Relaxed structures from a DFT study of an In dangling bond (backed by two As and one O) near the interface of Al2O3 on In-terminated InAs(001)

They can include metastable forms and reference structures, such as a clean host or a free molecule. Learned potentials proposed many of the starting structures, and made any amorphous part.

A reaction's end (Al62As40H3In48O105, net moment 1 μB), relaxed in r2SCAN:
258
Lattice="12.2171 0 0 0 12.2171 0 -0.1269 -0.2775 28.9809" pbc="T T T"
In 2.691 0.196 0.311
In 6.321 8.742 0.492
In 12.022 9.025 0.477
In 6.045 3.237 0.723
In 9.401 11.672 0.782
In 9.025 6.231 0.901
As 1.443 4.196 1.469
As 4.461 7.32 1.642
As 4.486 1.464 1.838
As 1.488 10.595 1.794
As 10.796 1.361 1.864
As 7.431 10.558 2.017
As 10.788 7.52 2.219
As 7.591 4.584 2.294
In 3.027 8.968 3.225
In 2.931 3.001 3.333
In 0.163 5.766 3.319
In 9.22 2.84 3.455
In 9.075 9.067 3.525
In 0.041 12.081 3.462
In 5.955 12.147 3.481
In 5.889 6.11 3.56
As 1.551 7.45 4.844
As 1.532 1.429 4.94
As 7.585 1.39 4.94
As 10.738 4.412 4.914
As 4.471 10.498 4.88
As 4.431 4.452 4.969
As 7.54 7.552 5.012
As 10.668 10.585 4.966
In 6.037 2.933 6.443
In 9.13 5.946 6.398
In -0.025 8.953 6.395
In 3.012 12.062 6.439
In -0.025 2.897 6.489
In 2.986 6.012 6.527
In 6.038 9.095 6.507
In 9.111 12.086 6.49
As 7.584 4.457 7.941
As 10.633 7.465 7.944
As 1.462 10.536 7.923
As 4.54 1.37 7.964
As 10.628 1.408 7.994
As 1.461 4.444 8.012
As 4.569 7.513 8.013
As 7.574 10.593 8.03
In 3.002 2.893 9.487
In 9.085 2.943 9.495
In 6.078 5.948 9.531
In 12.091 5.915 9.522
In 9.102 8.992 9.48
In 3.044 9.091 9.463
In 12.153 12.052 9.459
In 6.059 -0.089 9.567
As 1.512 7.479 10.858
As 1.437 1.38 10.997
As 4.55 4.369 11.019
As 7.603 7.475 11.047
As 10.63 10.544 10.974
As 7.576 1.473 11.072
As 10.581 4.393 11.108
As 4.501 10.616 11.061
In 2.966 5.944 12.406
In 0.044 9.009 12.364
In 9.127 -0.111 12.493
In 6.032 9.013 12.518
In 2.982 -0.031 12.583
In 12.115 2.81 12.592
In 9.113 5.987 12.645
In 6.032 2.921 12.685
As 4.386 7.504 13.916
As 10.848 7.508 13.907
As 7.502 10.671 13.939
As 1.447 4.432 13.985
As 1.419 10.581 13.975
As 10.667 1.234 14.209
As 4.47 1.4 14.245
As 7.476 4.547 14.229
In 9.223 9.165 15.143
In 8.801 2.613 15.394
In 3.183 3.293 15.547
In 0.003 5.944 15.534
In 2.932 9.141 15.516
In 5.715 6.005 15.644
H 8.238 7.732 15.642
In 12.016 11.675 15.722
In 5.904 11.886 15.723
O 7.226 1.338 16.008
O 4.736 10.096 16.108
O 11.008 9.903 16.25
O 4.002 5.016 16.531
O 10.859 5.12 16.738
O 6.381 7.554 16.916
O 1.382 6.713 16.989
O 3.769 7.71 17.135
O 1.176 0.082 17.226
Al 5.158 8.773 17.203
O 8.307 9.831 17.253
O 2.375 2.612 17.354
O 8.944 2.688 17.443
O 1.744 9.637 17.48
Al 3.025 6.112 17.599
O 9.739 7.737 17.586
Al 7.952 8.091 17.557
Al 9.785 5.963 17.743
Al 7.269 1.372 17.775
O 11.461 1.809 17.822
O 8.136 5.354 17.849
Al 10.732 9.205 17.838
O 6.022 0.088 17.938
Al 0.925 1.683 17.953
Al 1.326 8.081 18.121
Al 1.855 11.155 18.382
O 8.664 0.481 18.458
Al 8.667 10.972 18.522
Al 8.214 3.793 18.591
O 5.703 9.642 18.589
Al 9.983 1.773 18.732
O 6.725 2.802 18.731
O 10.43 10.681 18.781
O 11.989 8.46 18.895
O 3.426 11.503 18.904
Al 2.929 3.14 18.965
O 2.596 4.874 18.961
Al 5.1 11.251 18.984
O 2.424 7.353 19.295
O 7.557 7.738 19.284
O 5.493 5.139 19.418
O 10.038 5.905 19.483
O 1.597 2.133 19.627
Al 6.384 6.516 19.844
O 9.209 3.068 19.887
O 0.777 11.561 19.866
Al 5.782 3.553 20.028
O 8.03 10.251 19.952
O 4.234 2.635 20.06
Al 11.185 11.533 20.134
Al 6.568 9.168 20.167
O 10.606 0.955 20.323
O 0.231 6.184 20.335
O 5.269 7.826 20.327
Al 1.94 5.705 20.427
O 11.555 3.394 20.532
Al 11.135 5.039 20.533
Al 11.619 7.821 20.536
Al 3.562 7.92 20.525
Al 9.076 6.612 20.847
O 5.536 10.788 20.753
O 9.88 8.169 20.946
Al 0.858 2.825 21.076
O 7.466 6.058 21.193
O 2.967 9.433 21.195
Al 1.516 -0.011 21.405
Al 10.088 2.406 21.394
Al 8.927 9.742 21.416
O 3.101 6.522 21.488
O 10.594 10.558 21.493
O 3.278 0.097 21.593
O 5.925 1.066 21.632
Al 4.229 1.637 21.604
O 6.686 3.572 21.554
O 1.731 4.262 21.6
O 10.121 5.522 21.874
O 0.268 8.317 21.923
O 7.345 8.809 21.897
Al 4.067 10.665 21.9
O 0.812 1.433 22.144
Al 6.594 11.713 22.229
O 8.76 1.668 22.364
Al 1.634 9.368 22.448
O 0.824 10.969 22.434
O 8.278 11.139 22.381
Al 7.06 2.157 22.582
Al 7.084 5.123 22.659
O 3.814 2.695 22.884
Al 4.048 6.406 22.941
O 10.952 3.022 22.985
O 5.289 5.154 22.992
O 4.819 7.924 23.146
Al 11.399 10.81 23.062
O 5.343 10.918 23.156
Al 6.529 8.156 23.328
Al 1.548 4.64 23.392
O 0.158 5.654 23.425
Al 8.961 0.192 23.486
O 10.83 0.241 23.515
O 8.45 4.327 23.488
Al 10.472 4.96 23.585
O 2.983 10.425 23.565
Al 12.05 1.751 23.693
O 7.128 0.536 23.766
Al 0.02 7.476 23.768
O 1.766 8.263 23.769
Al 4.771 3.705 23.889
O 7.246 6.621 23.883
O 2.912 5.614 24.071
O 11.443 9.436 24.144
O 6.312 2.807 24.151
O 10.463 6.768 24.228
O 1.105 3.193 24.288
Al 4.236 11.32 24.418
O 6.546 9.042 24.934
O 4.468 0.696 25.025
Al 2.571 9.216 25.034
O 8.909 11.329 25.007
Al 8.357 3.619 25.081
O 0.513 1.027 25.312
Al 6.443 1.246 25.278
O 10.046 4.207 25.383
O 4.476 4.379 25.542
Al 7.454 10.433 25.508
Al 7.219 6.342 25.642
O 0.401 7.642 25.646
Al 3.635 6.013 25.746
O 8.196 1.959 25.774
O 3.456 7.839 25.767
O 4.182 10.176 25.756
Al 1.29 2.586 25.928
Al 10.408 6.878 25.948
Al 11.91 9.331 25.861
O 1.354 10.246 25.939
O 7.214 4.589 26.1
Al 5.113 8.457 26.057
O 5.586 6.744 26.224
O 6.417 11.698 26.198
Al 0.596 11.844 26.407
O 8.668 6.944 26.476
O 11.298 10.968 26.506
Al 4.082 1.34 26.628
Al 9.593 11.095 26.647
O 5.657 2.145 26.73
Al 5.666 3.927 26.744
O 2.727 2.297 26.795
O 10.615 8.442 26.793
O 8.328 9.843 26.915
Al 10.837 4.115 26.987
O 2.394 5.715 27.013
O 11.451 5.803 26.963
O 0.29 3.405 27.102
Al 0.82 6.639 27.055
Al 5.102 10.922 27.103
Al 8.806 1.729 27.425
H 8.872 5.442 27.5
O 10.317 2.513 27.691
Al 9.067 8.485 27.724
O 5.503 9.306 27.659
O 4.062 -0.077 27.753
O 9.052 0.061 27.818
O 0.944 0.338 28.003
O 9.312 4.825 28.125
O 5.022 4.316 28.352
O 7.717 2.601 28.541
O 0.992 7.582 28.481
H 8.221 3.445 28.621
In -0.086 2.096 28.781
O 8.021 7.622 28.914
O 10.043 9.653 28.906
In 3.115 5.233 28.954

A reaction's end (Al62As40H3In48O105, net moment 1 μB), relaxed in r2SCAN:
258
Lattice="12.2171 0 0 0 12.2171 0 -0.1269 -0.2775 28.9809" pbc="T T T"
In 2.703 0.136 0.333
H 7.131 5.658 0.366
In 6.3 8.735 0.459
In 11.975 8.956 0.512
In 6.202 3.083 0.63
In 8.857 6.217 0.649
In 9.349 11.655 0.728
As 1.411 4.144 1.473
As 4.455 7.28 1.616
As 10.783 1.31 1.837
As 4.485 1.458 1.822
As 1.472 10.535 1.791
As 7.408 10.538 2.014
As 10.624 7.397 2.125
As 7.567 4.465 2.381
In 0.093 5.746 3.236
In 3.027 8.918 3.201
In 2.927 2.976 3.318
In 0.051 12.048 3.438
In 9.267 2.767 3.461
In 5.875 6.083 3.527
In 9.049 9.017 3.484
In 5.915 12.121 3.453
As 1.506 7.407 4.791
As 7.568 1.346 4.925
As 1.526 1.398 4.93
As 10.747 4.379 4.91
As 4.454 10.456 4.87
As 10.648 10.548 4.923
As 4.422 4.428 4.959
As 7.519 7.521 4.999
In 6.033 2.908 6.424
In 9.114 5.913 6.367
In 12.173 8.925 6.356
In 2.996 12.023 6.422
In -0.027 2.859 6.483
In 2.95 5.981 6.489
In 6.022 9.058 6.494
In 9.092 12.033 6.468
As 4.53 1.339 7.943
As 7.576 4.429 7.929
As 10.621 7.434 7.919
As 1.443 10.498 7.905
As 10.607 1.367 7.974
As 1.449 4.415 8.006
As 4.535 7.479 7.99
As 7.556 10.556 8.025
In 12.134 12.018 9.446
In 2.998 2.866 9.474
In 9.073 2.91 9.483
In 6.058 5.925 9.51
In 12.079 5.894 9.51
In 9.094 8.958 9.468
In 3.026 9.062 9.454
In 6.045 12.103 9.557
As 1.498 7.454 10.854
As 1.424 1.353 10.98
As 4.535 4.35 11.012
As 7.585 7.449 11.033
As 10.622 10.505 10.969
As 7.562 1.447 11.066
As 10.568 4.37 11.094
As 4.486 10.591 11.051
In 2.951 5.925 12.412
In 0.038 8.977 12.376
In 6.018 8.989 12.518
In 9.111 12.069 12.483
In 2.966 -0.055 12.58
In 12.111 2.796 12.582
In 9.104 5.97 12.638
In 6.02 2.904 12.679
As 4.372 7.486 13.921
As 10.837 7.481 13.921
As 7.491 10.642 13.941
As 1.42 4.428 13.995
As 1.412 10.556 13.982
As 10.659 1.208 14.184
As 4.452 1.389 14.236
As 7.466 4.534 14.222
In 9.225 9.159 15.163
In 8.791 2.586 15.37
In 3.174 3.294 15.543
In 2.925 9.126 15.544
In -0.003 5.943 15.582
In 5.721 6.008 15.659
H 8.286 7.706 15.673
In 12.014 11.673 15.73
In 5.89 11.878 15.723
O 7.222 1.321 15.98
O 4.733 10.089 16.102
O 11.016 9.894 16.259
O 3.996 5.02 16.521
O 10.951 5.147 16.898
O 6.398 7.579 16.886
O 1.404 6.753 16.986
O 1.18 0.091 17.213
O 3.79 7.713 17.161
Al 5.174 8.784 17.215
O 2.353 2.635 17.347
O 8.323 9.828 17.256
O 8.922 2.679 17.417
O 1.752 9.649 17.489
Al 3.036 6.119 17.603
O 9.753 7.744 17.643
Al 7.962 8.084 17.576
Al 7.267 1.38 17.753
O 11.441 1.799 17.779
O 8.167 5.363 17.839
Al 9.811 5.978 17.84
O 6.016 0.099 17.915
Al 0.905 1.693 17.936
Al 10.739 9.216 17.858
Al 1.329 8.1 18.145
O 8.655 0.481 18.448
Al 1.863 11.175 18.384
Al 8.675 10.973 18.529
Al 8.208 3.797 18.571
O 5.702 9.661 18.599
Al 9.975 1.77 18.716
O 6.702 2.822 18.683
O 10.443 10.699 18.786
O 11.996 8.483 18.925
O 3.434 11.529 18.894
Al 2.894 3.164 18.965
O 2.577 4.904 18.958
Al 5.108 11.277 18.99
O 2.411 7.376 19.33
O 7.529 7.755 19.284
O 5.494 5.183 19.37
O 1.558 2.152 19.607
O 9.982 5.906 19.593
O 9.203 3.062 19.858
Al 6.383 6.537 19.876
O 0.79 11.584 19.86
Al 5.747 3.579 19.971
O 8.055 10.237 19.954
O 4.201 2.671 20.053
Al 11.2 11.544 20.145
Al 6.574 9.19 20.184
O 10.632 0.971 20.3
Al 1.931 5.746 20.437
O 0.205 6.214 20.385
O 5.272 7.852 20.365
O 11.53 3.415 20.553
Al 11.12 5.061 20.604
Al 3.565 7.945 20.551
Al 11.638 7.873 20.584
O 5.564 10.846 20.745
Al 9.082 6.61 20.991
O 9.901 8.163 21.03
Al 0.842 2.839 21.065
O 7.45 6.076 21.24
O 3.007 9.481 21.19
Al 1.535 0.027 21.397
Al 10.09 2.414 21.38
Al 8.927 9.761 21.442
O 6.6 3.617 21.495
O 3.104 6.542 21.514
O 10.603 10.572 21.509
O 3.291 0.161 21.592
O 1.714 4.28 21.565
O 5.912 1.169 21.711
Al 4.226 1.73 21.657
O 0.327 8.364 21.944
O 7.378 8.793 21.913
Al 4.098 10.738 21.878
O 10.103 5.464 21.999
O 0.819 1.462 22.146
O 8.776 1.646 22.3
Al 6.604 11.834 22.276
O 0.842 11.006 22.416
O 8.264 11.16 22.375
Al 1.698 9.425 22.474
Al 7.125 2.338 22.672
Al 7.002 5.09 22.662
O 3.638 2.813 22.874
O 10.991 3.058 23.024
O 5.25 5.16 23.041
Al 4.04 6.439 22.982
Al 11.435 10.829 23.072
O 4.876 7.913 23.206
O 5.345 10.983 23.156
Al 6.594 8.11 23.349
Al 1.658 4.579 23.376
O 0.294 5.661 23.434
Al 8.982 0.22 23.456
O 10.864 0.266 23.511
O 8.09 3.937 23.454
Al 10.782 4.999 23.632
O 2.974 10.439 23.553
Al 12.075 1.755 23.714
O 1.876 8.241 23.734
O 7.183 0.579 23.792
Al 0.14 7.519 23.805
Al 4.657 3.727 23.936
O 7.321 6.55 23.905
O 2.949 5.589 24.112
O 6.045 2.688 24.174
O 10.627 6.812 24.246
O 11.55 9.463 24.164
O 1.109 3.209 24.333
Al 4.212 11.309 24.418
O 6.605 9.033 24.923
O 8.954 11.347 24.961
O 4.386 0.662 25.075
Al 8.388 3.622 25.13
Al 2.568 9.171 25.088
O 0.545 1.04 25.342
Al 6.402 1.253 25.274
O 10.038 4.333 25.307
Al 7.487 10.459 25.464
O 4.465 4.375 25.618
Al 7.248 6.316 25.691
O 0.602 7.734 25.69
O 4.207 10.136 25.729
O 8.14 1.98 25.777
Al 3.666 6.006 25.802
O 3.488 7.816 25.804
Al 11.967 9.348 25.893
Al 1.31 2.596 25.971
Al 10.372 6.856 25.952
Al 5.152 8.451 26.026
O 1.411 10.283 25.98
O 7.232 4.57 26.135
O 5.618 6.741 26.235
O 6.417 11.69 26.165
Al 0.631 11.861 26.439
O 8.676 7.003 26.47
O 11.336 10.98 26.51
Al 9.631 11.149 26.596
Al 4.065 1.318 26.673
O 5.645 2.1 26.785
Al 5.685 3.883 26.772
O 10.681 8.418 26.779
O 2.726 2.298 26.87
O 11.496 5.815 26.881
O 8.387 9.884 26.858
Al 10.872 4.122 26.955
O 2.417 5.71 27.061
Al 0.853 6.655 27.081
Al 5.11 10.91 27.072
O 0.324 3.438 27.151
Al 8.745 1.725 27.438
O 10.359 2.385 27.379
O 5.523 9.304 27.637
Al 9.107 8.536 27.67
O 4.05 -0.127 27.768
O 9.062 0.05 27.8
O 0.948 0.349 28.053
O 5.013 4.221 28.391
O 9.705 4.581 28.362
H 9.095 3.82 28.522
O 7.832 2.539 28.64
O 0.976 7.52 28.561
In 12.011 2.07 28.724
O 8.048 7.792 28.887
O 10.088 9.677 28.879
In 3.127 5.107 28.958

A reaction's end (Al62As40H3In48O105, net moment 1 μB), relaxed in HSE06:
258
Lattice="12.2171 0 0 0 12.2171 0 -0.1269 -0.2775 28.9809" pbc="T T T"
In 3.412 5.56 0.048
O 8.309 8.185 0.017
O 10.37 10.249 0.11
In 2.783 0.294 0.361
In 6.421 8.914 0.534
In 6.264 3.129 0.648
In 12.151 9.186 0.641
In 9.376 12.094 0.655
In 8.939 6.465 1.132
As 1.53 4.385 1.545
As 4.579 7.439 1.678
As 4.535 1.583 1.904
As 10.867 1.599 1.872
As 1.617 10.712 1.905
As 7.555 10.772 1.991
As 7.569 4.622 2.338
As 10.83 7.674 2.309
In 3.117 9.047 3.3
In 0.051 0.007 3.442
In 2.973 3.085 3.367
In 0.209 5.914 3.387
In 6.006 0.044 3.477
In 9.249 2.984 3.501
In 5.913 6.145 3.614
In 9.11 9.262 3.552
As 1.602 7.568 4.915
As 4.555 10.598 4.913
As 1.545 1.527 4.966
As 7.627 1.485 4.973
As 4.431 4.535 5.036
As 10.783 4.529 4.958
As 7.578 7.66 4.993
As 10.713 10.73 5.004
In 9.149 6.056 6.405
In -0.005 9.07 6.421
In 3.031 12.139 6.434
In 9.118 -0.038 6.53
In -0.012 2.977 6.519
In 6.062 3.009 6.466
In 6.073 9.152 6.53
In 2.992 6.082 6.588
As 7.608 4.544 7.948
As 1.491 10.624 7.948
As 4.548 1.441 7.974
As 10.637 1.49 8.028
As 4.585 7.588 8.045
As 10.653 7.557 7.958
As 1.458 4.515 8.058
As 7.588 10.658 8.058
In 2.994 2.938 9.503
In 9.075 3.011 9.516
In 6.084 6.003 9.544
In 12.08 5.99 9.549
In 9.105 9.049 9.502
In 3.039 9.145 9.49
In 12.153 12.116 9.476
In 6.038 -0.042 9.577
As 1.5 7.543 10.891
As 1.43 1.428 11.018
As 4.541 4.421 11.018
As 10.636 10.591 10.984
As 7.554 1.522 11.072
As 10.571 4.455 11.125
As 7.605 7.519 11.061
As 4.484 10.668 11.087
In 2.942 5.97 12.413
In 0.036 9.069 12.409
In 9.095 -0.086 12.473
In 6.013 9.04 12.518
In 2.923 -0.023 12.617
In 12.088 2.85 12.598
In 5.985 2.945 12.681
In 9.089 6.02 12.675
As 4.361 7.532 13.912
As 10.839 7.534 13.921
As 7.489 10.686 13.934
As 1.45 4.432 13.992
As 1.35 10.645 14.052
As 10.615 1.262 14.179
As 4.428 1.416 14.25
As 7.423 4.561 14.224
In 9.189 9.166 15.151
In 8.711 2.59 15.36
In -0.015 5.931 15.523
In 2.901 9.152 15.513
In 3.125 3.261 15.612
In 5.636 5.993 15.641
H 8.189 7.727 15.602
In 5.845 11.863 15.695
In 11.911 11.771 15.826
O 7.157 1.317 16.008
O 4.716 10.064 16.12
O 10.957 9.938 16.269
O 3.957 4.991 16.543
O 10.807 5.096 16.664
O 6.359 7.498 16.93
O 1.34 6.651 17.012
O 3.746 7.66 17.103
O 1.229 0.029 17.222
Al 5.132 8.72 17.196
O 8.268 9.781 17.245
O 2.297 2.581 17.401
O 8.949 2.654 17.392
O 1.715 9.562 17.455
Al 2.989 6.075 17.637
O 9.711 7.693 17.552
Al 7.925 8.051 17.56
O 11.407 1.524 17.666
Al 9.74 5.907 17.694
Al 7.19 1.295 17.766
O 8.1 5.282 17.826
Al 10.712 9.156 17.827
O 5.957 0.017 17.924
Al 0.875 1.599 17.984
Al 1.297 8.022 18.128
O 8.611 0.415 18.4
Al 1.85 11.07 18.357
Al 8.17 3.715 18.548
Al 8.638 10.911 18.511
Al 9.95 1.684 18.628
O 5.698 9.561 18.591
O 6.67 2.739 18.697
O 10.389 10.611 18.789
O 11.967 8.43 18.907
O 3.404 11.367 18.94
O 2.549 4.816 18.999
Al 5.081 11.162 18.987
Al 2.798 3.071 19.051
O 2.432 7.299 19.266
O 7.574 7.654 19.303
O 5.465 5.075 19.402
O 9.991 5.873 19.431
O 1.464 2.054 19.656
O 9.114 2.919 19.828
Al 6.356 6.443 19.831
O 0.77 11.437 19.837
O 8.008 10.179 19.933
Al 5.728 3.486 20.011
O 4.166 2.578 20.086
Al 11.19 11.446 20.114
O 10.609 0.873 20.223
O 11.508 3.414 20.151
Al 6.552 9.103 20.182
O 0.199 6.185 20.333
O 5.256 7.755 20.323
Al 11.105 5.024 20.467
Al 1.867 5.603 20.461
Al 3.547 7.826 20.523
Al 11.605 7.804 20.568
Al 9.012 6.618 20.742
O 5.54 10.705 20.754
O 9.863 8.144 20.931
Al 0.553 2.717 21.145
Al 10.043 2.287 21.242
O 7.438 6.014 21.179
O 2.97 9.327 21.234
Al 1.589 -0.166 21.342
Al 8.91 9.708 21.399
O 6.654 3.533 21.531
O 3.045 6.445 21.493
O 10.601 10.496 21.496
O 3.336 -0.029 21.594
O 5.909 1.019 21.606
Al 4.193 1.568 21.627
O 1.543 4.175 21.606
O 10.106 5.547 21.821
O 7.333 8.781 21.915
Al 4.094 10.551 21.916
O 0.259 8.248 21.981
O 1 1.264 22.104
Al 6.579 11.675 22.217
O 8.277 11.149 22.302
O 8.787 1.69 22.382
O 0.858 10.855 22.417
Al 7.04 2.115 22.545
O 11.293 2.699 22.484
Al 1.662 9.265 22.508
Al 7.029 5.108 22.645
O 3.815 2.621 22.924
O 5.226 5.12 22.967
Al 3.978 6.361 22.964
O 4.786 7.876 23.144
Al 11.436 10.707 23.055
O 5.367 10.843 23.162
Al 8.969 0.164 23.423
Al 1.374 4.549 23.371
Al 6.497 8.146 23.357
O 10.857 0.144 23.491
O 8.459 4.398 23.455
O 0.02 5.621 23.477
Al -0.042 1.517 23.559
Al 10.321 5.215 23.582
O 3.017 10.312 23.599
O 7.133 0.527 23.728
Al -0.029 7.47 23.802
Al 4.765 3.674 23.88
O 7.178 6.596 23.878
O 1.754 8.167 23.855
O 2.762 5.527 24.035
O 6.327 2.801 24.098
O 11.494 9.356 24.176
O 0.981 3.083 24.276
O 10.392 6.88 24.287
Al 4.269 11.238 24.433
O 8.924 11.318 24.932
O 4.477 0.614 25.039
Al 8.365 3.587 25.017
O 6.613 9.035 24.978
O 10.154 4.087 25.122
Al 2.664 9.111 25.06
O 0.709 0.772 25.154
Al 6.473 1.248 25.262
O 4.455 4.468 25.516
Al 7.266 6.3 25.635
Al 7.524 10.419 25.582
Al 3.364 5.899 25.71
O 0.275 7.498 25.714
O 8.175 1.959 25.773
Al 1.29 2.343 25.833
O 3.572 7.699 25.762
O 4.215 10.1 25.787
Al 11.937 9.245 25.913
O 7.199 4.528 25.998
Al 10.431 6.892 26.045
O 1.419 10.048 25.992
Al 5.219 8.386 26.167
O 6.462 11.697 26.187
O 8.744 6.701 26.437
O 11.386 10.904 26.408
Al 0.733 11.684 26.365
O 5.841 6.801 26.48
Al 9.73 11.302 26.508
Al 4.102 1.347 26.607
O 5.636 2.211 26.635
O 2.742 2.322 26.702
Al 5.652 3.998 26.716
Al 10.942 3.967 26.696
O 0.098 2.929 26.991
O 11.398 5.642 27.026
O 10.632 8.423 26.959
O 8.505 10.061 27.013
O 2.288 5.666 27.099
Al 5.13 10.953 27.09
Al 0.725 6.586 27.189
Al 8.682 1.87 27.507
H 8.579 5.835 27.55
O 9.565 0.355 27.654
O 9.757 3.223 27.719
O 5.567 9.375 27.701
O 4.118 -0.038 27.763
O 1.103 0.21 27.908
Al 9.297 8.884 28.037
H 8.987 4.331 28.159
O 5.055 4.257 28.364
O 8.467 5.193 28.356
O 0.891 7.621 28.528
O 7.564 1.689 28.804
In 0.324 2.046 28.916
